formula, space group, case, theory, remark, result
amorphous In-Ga-Zn oxide (In:Ga:Zn = 1:4:1), -, "random atom, defect-free", r2SCAN ΔSCF, not checked against measurements; a learned potential made the glass, "O 1s core-level binding energy shift relative to the O average in the defect-free film (maximum over 64 sites) 1.09 eV; O 1s XPS BE shift variability between sites (1 SD, n = 64) 0.43 eV; ΔE_B(O 1s) averaged over the 12 sites with a first coordination shell of 2 Ga and 1 Zn, measured from the mean O value in the film without defects -0.02 eV; ΔE_B(O 1s) relative to the O average in the defect-free film (mean of the 14 sites coordinated to 3 Ga) 0.07 eV; ΔE_B(O 1s) averaged over the 3 sites with a first coordination shell of 3 Ga and 1 Zn, measured from the mean O value in the film without defects 0.21 eV; ΔE_B(O 1s) averaged over the 15 sites with a first coordination shell of 1 In and 2 Ga, measured from the mean O value in the film without defects -0.11 eV"
amorphous In-Ga-Zn oxide (In:Ga:Zn = 1:2:1), -, "O atom (neighbours Ga at 1.80 Å (which has 4 O), Zn at 1.91 Å (4 O), Ga at 1.97 Å (4 O); 2.47 Å from the defect) at interstitial H (charge -1; as H on metal; nearest metals Ga at 1.6 Å, Zn at 2.1 Å, In at 2.8 Å, Zn at 3.0 Å and Zn at 3.2 Å)", LAK ΔSCF on r2SCAN geometries, "not checked against measurements; a learned potential made the glass; usually not the lowest form at this charge; without the cell's charged background, about 0.2 eV higher per unit of positive charge", O 1s XPS binding energy shift vs. the mean over O atoms in the defect-free film -0.22 eV
HfO2 on SiO2/Si(001), -, O atom (bonded to 1 Si at 1.62 Å and 1 Sb at 2.01 Å with an angle of 148°; bonded to the added Sb; 0.1 Å into the amorphous SiO2 from the Si/SiO2 interface at the channel's upper face) at a Si dangling bond (backed by two Si and one O) with Sb in place of the Si (charge 0; 0.3 Å into the Si from the Si/SiO2 interface at the channel's upper face) in a stack, PBEsol ΔSCF on HSE06 geometries, atoms' shifts narrowly missed their lab check; one small model of the interface, O 1s XPS chemical shift from the mean line inside the amorphous SiO2 on the top face of the channel in the defect-free stack -1.85 eV; initial-state ΔE_B of O 1s relative to the mean line in amorphous SiO2 on the channel's upper surface without the defect -0.39 eV; screening part of the O 1s core-level binding-energy shift vs. the average line in defect-free a-SiO2 on the channel's upper face -1.46 eV
amorphous In-Zn oxide (In:Zn = 1:1), -, "O atom (neighbours In at 2.06 Å (which has 5 O), In at 2.08 Å (5 O), In at 2.17 Å (4 O); 2.54 Å from the defect) at interstitial H (charge -1; as H on metal; nearest metals In at 1.9 Å, Zn at 2.0 Å, In at 2.2 Å, In at 3.0 Å and In at 3.4 Å)", HSE06 ΔSCF on r2SCAN geometries, "not checked against measurements; a learned potential made the glass; usually not the lowest form at this charge; includes a lasting rearrangement of the glass; without the cell's charged background, about 0.2 eV higher per unit of positive charge", O 1s XPS binding energy shift vs. the mean over O atoms in the defect-free film -0.33 eV
tetragonal germanium dioxide, -, "scandium substitutional on germanium, charge -1, atom: O with 2 Ge at 1.84 Å and 1 Sc at 2.03 Å, 2.0 Å from the defect", HSE06 ΔSCF on r2SCAN geometries, such values missed their lab check, "E_B(O 1s) − E_B(O 1s, perfect crystal) -1.00 eV"
SiO2 on Si(110), -, O atom (bonded to 2 Si at 1.61 to 1.64 Å with an angle of 149°; 2.4 Å from the defect's centre; 0.4 Å into the amorphous SiO2 from the interface) at interstitial H (charge +1; 0.6 Å into the Si from the interface) in a stack, PBEsol ΔSCF on HSE06 geometries, atoms' shifts narrowly missed their lab check; one small model of the interface, O 1s CLS vs. mean BE inside defect-free a-SiO2 -0.28 eV; initial-state O 1s CLS vs. the mean line of the defect-free a-SiO2 interior 0.79 eV; core-hole screening part of the oxygen 1s XPS peak shift from the mean position inside the defect-free amorphous SiO2 layer -1.07 eV
hydroxylated (0001) surface of hexagonal La2O3 with 10.0 OH groups per nm², -, "O atom (in C8H20N2OTa; bonded to H and Ta; accepting an H bond from O) of the adsorbed product of the step O-Ta(NtBu)(NEt2)2* + H2O → O-Ta(NtBu)(NEt2)(OH)* + HNEt2 (earlier: Ta(NtBu)(NEt2)3 binds at O-H and loses NEt2 as HNEt2), coverage = 0.83/nm2", HSE06 ΔSCF on r2SCAN+rVV10 geometries, "not checked against measurements; one of several forms of this termination; the surface is metastable, as it has a lower form; the product may have lower forms; a little less sure, as it converged slowly", XPS chemical shift of O 1s vs. O bonded to 2 H in H2O(g) -4.56 eV
amorphous ternary oxide containing indium and gallium in a mole ratio of 1 to 1, -, "O atom (neighbours Ga at 1.80 Å (which has 4 O), In at 2.05 Å (5 O), In at 2.21 Å (6 O)), melt-quench model no. 8, without defects", LAK ΔSCF on r2SCAN geometries, not checked against measurements; a learned potential made the glass, O 1s XPS binding energy shift vs. the mean over O atoms in the defect-free film -0.01 eV
HZO, "Pc, no. 7", "aluminum–tantalum complex (Al_Hf–Ta_Hf), polar orthorhombic phase, Hf and Zr in alternate (001) planes, charge 0, atom: O with 1 Al at 2.04 Å, 2 Zr at 2.16 to 2.40 Å and 1 Ta at 2.23 Å, 2.0 Å from the defect", HSE06 ΔSCF on r2SCAN geometries, such values missed their lab check, ΔE_B(O 1s) relative to the same site in the perfect lattice -0.25 eV; O 1s XPS chemical shift vs. the mean of all oxygen sites in the defect-free crystal -0.02 eV
monoclinic hafnium oxide, "P2_1/c, no. 14", "scandium–tantalum complex (Sc_Hf–Ta_Hf), charge 0, atom: O with 1 Ta at 1.93 Å, 1 Hf at 2.08 Å and 1 Sc at 2.23 Å, 1.9 Å from the defect", PBEsol ΔSCF on r2SCAN geometries, such values missed their lab check, ΔE_B(O 1s) relative to the same site in the perfect lattice 0.14 eV; O 1s XPS chemical shift vs. the mean of all oxygen sites in the defect-free crystal -0.09 eV
amorphous ternary oxide containing indium and gallium in a mole ratio of 1 to 5, -, "O atom (neighbours Ga at 1.84 Å (which has 4 O), Ga at 1.89 Å (3 O), In at 2.48 Å (6 O); 2.78 Å from the defect) at interstitial H (charge -1; as H on metal; nearest metals Ga at 1.6 Å, Ga at 2.9 Å, In at 3.4 Å, In at 3.4 Å and Ga at 3.5 Å)", r2SCAN ΔSCF, "not checked against measurements; a learned potential made the glass; usually not the lowest form at this charge; without the cell's charged background, about 0.2 eV higher per unit of positive charge", O 1s XPS binding energy shift vs. the mean over O atoms in the defect-free film -0.25 eV
amorphous ternary oxide containing gallium and zinc in a mole ratio of 1 to 2, -, "O atom (neighbours Zn at 1.86 Å (which has 3 O), Zn at 1.95 Å (4 O), Zn at 1.96 Å (4 O), Zn at 2.08 Å (4 O)), melt-quench model no. 6, without defects", LAK ΔSCF on r2SCAN geometries, not checked against measurements; a learned potential made the glass, O 1s XPS binding energy shift vs. the mean over O atoms in the defect-free film -0.22 eV
amorphous ternary oxide containing gallium and zinc in a mole ratio of 1 to 5, -, "O atom (neighbours Zn at 1.97 Å (which has 4 O), Zn at 2.03 Å (4 O), Zn at 2.03 Å (4 O), Zn at 2.12 Å (4 O); 2.58 Å from the defect) at interstitial H (charge -1; as H on metal; nearest metals Zn at 1.5 Å, Zn at 2.0 Å, Zn at 2.7 Å, Zn at 2.8 Å and Zn at 3.0 Å)", HSE06 ΔSCF on r2SCAN geometries, "not checked against measurements; a learned potential made the glass; usually not the lowest form at this charge; without the cell's charged background, about 0.2 eV higher per unit of positive charge", O 1s XPS binding energy shift vs. the mean over O atoms in the defect-free film -0.62 eV
amorphous In-Zn oxide (In:Zn = 1:2), -, "O atom (neighbours Zn at 1.90 Å (which has 5 O), Zn at 1.99 Å (5 O), In at 2.12 Å (6 O), In at 2.27 Å (5 O)), defect-free, quenched sample 7", r2SCAN ΔSCF, not checked against measurements; a learned potential made the glass, O 1s XPS binding energy shift vs. the mean over O atoms in the defect-free film 0.01 eV
amorphous HfO2/amorphous InGaZn4O7 heterostructure, -, O atom (bonded to 1 Ga at 1.80 Å and 2 Zn at 1.91 to 2.00 Å; 0.8 Å from the defect's centre; 2.6 Å into the amorphous InGaZn4O7 from the interface) at an O vacancy (charge +2; 2.0 Å into the amorphous InGaZn4O7 from the interface) in a stack, r2SCAN ΔSCF on HSE06 geometries, atoms' shifts narrowly missed their lab check; one small model of the interface; includes a wider rearrangement of the stack; atoms move off their sites, O 1s CLS vs. mean BE inside defect-free a-InGaZn4O7 0.68 eV
amorphous ternary oxide containing indium and zinc in a mole ratio of 1 to 3, -, "O atom (neighbours Zn at 1.92 Å (which has 4 O), Zn at 1.94 Å (5 O), In at 2.12 Å (5 O), In at 2.23 Å (6 O)), melt-quench model no. 7, without defects", HSE06 ΔSCF on r2SCAN geometries, not checked against measurements; a learned potential made the glass, O 1s XPS binding energy shift vs. the mean over O atoms in the defect-free film 0.18 eV
"amorphous multicomponent oxide with In, Ga and Zn cations in a mole ratio of 1:1:2", -, "O atom (neighbours Ga at 1.93 Å (which has 4 O), Zn at 1.97 Å (3 O), Zn at 1.99 Å (4 O), Zn at 2.05 Å (4 O); 2.57 Å from the defect) at an O vacancy holding one H (charge +1; as H on metal; the missing O was bonded to 2 In and 2 Zn; nearest metals Zn at 1.7 Å, In at 2.2 Å, In at 2.5 Å, Zn at 2.7 Å and Ga at 3.2 Å)", HSE06 ΔSCF on r2SCAN geometries, "not checked against measurements; a learned potential made the glass; without the cell's charged background, about 0.2 eV higher per unit of positive charge", O 1s XPS binding energy shift vs. the mean over O atoms in the defect-free film 0.99 eV
hydroxylated (001) face of anatase-phase TiO2 bearing 4.7 terminal OH groups per square nanometer, -, "O atom (in C4H8O; bonded to C, and to Ti of the surface; accepting an H bond from O) of reacted butanal (turned into C4H9O2 (with OH from the slab, on Ti)), coverage = 0.78/nm2", PBEsol ΔSCF on r2SCAN+rVV10 geometries, not checked against measurements; the real surface's full reconstruction is left out; other products may be lower, core-level O 1s binding-energy shift (relative to O bonded to C in gaseous butanal) -1.38 eV
monoclinic ZrO2(-111) hydroxylated to 4.5 bridged OH groups/nm², -, "O atom (bonded to C and Si, and to Zr of the surface; accepting an H bond from O) of intact adsorbed SiMe3(OEt), coverage = 0.75/nm2", HSE06 ΔSCF on r2SCAN+rVV10 geometries, not checked against measurements; a bond of the surface opens, core-level O 1s binding-energy shift (relative to O bonded to C and Si in gaseous SiMe3(OEt)) 0.38 eV
bixbyite indium oxide, "Ia-3, no. 206", "hafnium–fluorine complex (Hf_In–F_i), charge 0, on the In site with 6 O at 2.13 to 2.23 Å, atom: O with 1 Hf at 2.06 Å, 3 In at 2.08 to 2.62 Å and 1 F at 2.38 Å, 2.1 Å from the defect", HSE06 ΔSCF on r2SCAN geometries, such values missed their lab check, "E_B(O 1s) − E_B(O 1s, perfect crystal) -0.42 eV"
amorphous ternary oxide containing gallium and zinc in a mole ratio of 2 to 1, -, "O atom (neighbours Ga at 1.83 Å (which has 4 O), Zn at 1.89 Å (4 O), Zn at 1.90 Å (4 O); 2.83 Å from the defect) at an O vacancy holding one H (charge +1; as H on metal; the missing O was bonded to 2 Ga and 1 Zn; nearest metals Ga at 1.7 Å, Zn at 3.0 Å, Ga at 3.0 Å, Ga at 3.2 Å and Ga at 3.5 Å)", LAK ΔSCF on r2SCAN geometries, "not checked against measurements; a learned potential made the glass; includes a lasting rearrangement of the glass; without the cell's charged background, about 0.2 eV higher per unit of positive charge", O 1s XPS binding energy shift vs. the mean over O atoms in the defect-free film -0.28 eV
"amorphous multicomponent oxide with In, Ga and Zn cations in a mole ratio of 2:1:1", -, "O atom (neighbours Ga at 1.79 Å (which has 4 O), Ga at 1.89 Å (5 O), In at 2.13 Å (6 O); 3.44 Å from the defect) at an O vacancy holding two H (charge 0; as two H on metals; the missing O was bonded to 1 In, 2 Ga and 1 Zn; nearest metals Ga at 1.7 Å, Zn at 1.8 Å, In at 2.2 Å, Ga at 3.1 Å and In at 3.7 Å)", LAK ΔSCF on r2SCAN geometries, not checked against measurements; a learned potential made the glass, O 1s XPS binding energy shift vs. the mean over O atoms in the defect-free film -0.30 eV
amorphous ternary oxide containing indium and zinc in a mole ratio of 2 to 1, -, "O atom (neighbours Zn at 2.01 Å (which has 3 O), Zn at 2.02 Å (4 O), In at 2.24 Å (5 O), In at 2.28 Å (6 O); 2.65 Å from the defect) at an O vacancy with one H 2.7 Å away (charge -1; as H on metal; the missing O was bonded to 3 In and 1 Zn; the metals nearest to the vacant site are In at 1.5 Å, In at 2.1 Å, Zn at 2.2 Å, In at 2.4 Å and In at 3.7 Å)", HSE06 ΔSCF on r2SCAN geometries, "not checked against measurements; a learned potential made the glass; it may ionize in a larger cell; metals trap two of the electrons, and in HSE06 such forms are almost never as stable as charge +1; without the cell's charged background, about 0.2 eV higher per unit of positive charge", O 1s XPS binding energy shift vs. the mean over O atoms in the defect-free film -0.21 eV
orthorhombic-phase Hf0.5Zr0.5O2 with TiN(111) top and bottom electrodes and 5.6 O atoms added per nm², -, O atom (bonded to 1 Ti at 1.92 Å and 2 Zr at 2.00 to 2.06 Å; 2.5 Å from the defect's centre; 1.9 Å into the orthorhombic Hf0.5Zr0.5O2 from the electrode's outer plane that the polarization points away from) at interstitial N (1.4 Å outside the electrode's outer plane that the polarization points away from) in a stack, LAK ΔSCF on r2SCAN geometries, atoms' shifts narrowly missed their lab check; one small model of the interface; the oxide has a head-to-head domain wall; includes a wider rearrangement of the stack; atoms move off their sites, XPS binding-energy shift of O 1s from the same atom's defect-free value -1.40 eV
amorphous In-Zn oxide (In:Zn = 5:1), -, "O atom (neighbours In at 2.07 Å (which has 5 O), In at 2.07 Å (6 O), In at 2.26 Å (6 O), In at 2.48 Å (6 O); 2.74 Å from the defect) at an O vacancy (charge +2; the missing O was bonded to 1 In and 2 Zn; nearest metals In at 2.2 Å, Zn at 2.3 Å, Zn at 2.5 Å, In at 3.2 Å and In at 3.7 Å)", HSE06 ΔSCF on r2SCAN geometries, "not checked against measurements; a learned potential made the glass; without the cell's charged background, about 0.2 eV higher per unit of positive charge", O 1s XPS binding energy shift vs. the mean over O atoms in the defect-free film 0.28 eV
"amorphous multicomponent oxide with In, Ga and Zn cations in a mole ratio of 3:2:1", -, O atom (of those within 4 Å) whose 1s level changes most at an O vacancy (charge 0), r2SCAN ΔSCF, not checked against measurements; a learned potential made the glass; some sites may ionize in a larger cell; some sites aren't minima in HSE06; some sites include a lasting rearrangement of the glass, "average O 1s chemical shift from the mean oxygen binding energy in the defect-free film (32 sites) -0.07 eV; XPS binding-energy shift of O 1s from the oxygen average in the defect-free film (lowest value among 32 sites) -1.23 eV; O 1s core-level binding energy shift relative to the O average in the defect-free film (maximum over 32 sites) 0.82 eV; O 1s XPS BE shift variability between sites (1 SD, n = 32) 0.42 eV; ΔE_B(O 1s) averaged over the 7 sites with a first coordination shell of 2 In and 1 Ga, measured from the mean O value in the film without defects -0.06 eV; ΔE_B(O 1s) relative to the O average in the defect-free film (mean of the 3 sites coordinated to 3 In) -0.30 eV"
Hf0.5Zr0.5O2/SiO2 on Si(001), -, O atom (bonded to 3 Zr at 2.06 to 2.35 Å; 2.5 Å from the defect's centre; 3.8 Å into the amorphous Hf0.5Zr0.5O2 from the SiO2/Hf0.5Zr0.5O2 interface nearest the channel's lower face) at an O vacancy (charge +2; 2.8 Å into the amorphous Hf0.5Zr0.5O2 from the SiO2/Hf0.5Zr0.5O2 interface nearest the channel's lower face) in a stack, r2SCAN ΔSCF on HSE06 geometries, "atoms' shifts narrowly missed their lab check; one small model of the interface; atoms move off their sites; the defect has rebonded away from its first site; a final state kept from drawing electrons into an empty level; without the defect, a final state kept from drawing electrons into an empty level", XPS binding-energy shift of O 1s from the same atom's defect-free value 0.22 eV
surface-hydroxylated (0001) α-Al2O3 (areal density of bridging OH = 15.3 nm⁻²), -, "O atom (in CH3AlClO3; bonded to O and C; accepting an H bond from O) of the adsorbed product of the step O-AlMeCl* + O3 → O-AlCl(CH2-OOOH)* (earlier: AlMe2Cl monomer binds at O-H and loses Me as CH4), coverage = 0.73/nm2", PBEsol ΔSCF on r2SCAN+rVV10 geometries, not checked against measurements; the product may have lower forms, O 1s binding energy shift relative to O bonded to O in gas-phase O3 -4.10 eV
low-density a-InGaZnO4 model with ρ = 5.24 g·cm⁻³, -, "O atom (neighbours Ga at 1.78 Å (which has 4 O), Ga at 1.89 Å (4 O), Zn at 1.93 Å (4 O); 3.51 Å from the defect) at an O vacancy with one H 4.2 Å away (charge -1; as H on metal; the missing O was bonded to 2 In and 1 Zn; the metals nearest to the vacant site are In at 1.6 Å, In at 1.8 Å, Zn at 2.2 Å, Zn at 2.6 Å and In at 3.4 Å)", r2SCAN ΔSCF, "not checked against measurements; a learned potential made the glass; metals trap two of the electrons, and in HSE06 such forms are almost never as stable as charge +1; without the cell's charged background, about 0.2 eV higher per unit of positive charge", O 1s XPS binding energy shift vs. the mean over O atoms in the defect-free film -0.08 eV
HfO2/SiO2/Si0.5Ge0.5(001) (channel strained to Si), -, O atom (bonded to 3 Hf at 1.95 to 2.23 Å; 0.1 Å into the amorphous SiO2 from the SiO2/HfO2 interface nearest the channel's lower face) in a stack, HSE06 ΔSCF, atoms' shifts narrowly missed their lab check; one small model of the interface; the alloy is an ordered stand-in, O 1s XPS chemical shift referenced to the mean line in the interior of the amorphous SiO2 above the channel -1.10 eV
amorphous ternary oxide containing gallium and zinc in a mole ratio of 1 to 1, -, "O atom (of a hydroxyl; neighbours Zn at 1.99 Å (which has 4 O), Zn at 2.01 Å (4 O), Zn at 2.18 Å (3 O); H at 0.992 Å; 0.99 Å from the defect) at interstitial H (charge -1; as a hydroxyl; nearest metals Zn at 2.3 Å, Zn at 2.5 Å, Zn at 2.6 Å, Zn at 2.6 Å and Ga at 2.8 Å)", HSE06 ΔSCF on r2SCAN geometries, "a learned potential made the glass; metals trap two of the electrons; without the cell's charged background, about 0.2 eV higher per unit of positive charge", O 1s XPS binding energy shift vs. the mean over O atoms in the defect-free film 0.24 eV
amorphous In-Ga-Zn oxide (In:Ga:Zn = 1:3:6), -, "O atom (neighbours Ga at 1.93 Å (which has 4 O), Zn at 1.97 Å (4 O), Zn at 1.99 Å (3 O), In at 2.16 Å (5 O); 2.54 Å from the defect) at an O vacancy (charge +2; the missing O was bonded to 1 Ga and 3 Zn; nearest metals Zn at 2.0 Å, Zn at 2.5 Å, Zn at 2.8 Å, Zn at 2.8 Å and Ga at 3.0 Å)", HSE06 ΔSCF on r2SCAN geometries, "not checked against measurements; a learned potential made the glass; includes a lasting rearrangement of the glass; without the cell's charged background, about 0.2 eV higher per unit of positive charge", O 1s XPS binding energy shift vs. the mean over O atoms in the defect-free film 1.23 eV